DFT results

AcAlN2 [P212121] | r2SCAN, for one domain at 0 K | abs(d_33): 0.0 pC/N